Simulation summary

Crystal  Symmetry  Case  Theory  Remark  Work function [eV]
tetragonal VIr2  I41/amd  (101) facet, 11.2 Å film  r2SCAN meta-GGA  doubtful  4.66